{"formula": "BaAl2Si3O4N4", "sg": "Cmc21", "case": "(130) surface, ending in AlON2 over Si, from the bulk band edges", "xc": "HSE06 hybrid DFT", "conduction band minimum below the vacuum level [eV]": 1.67}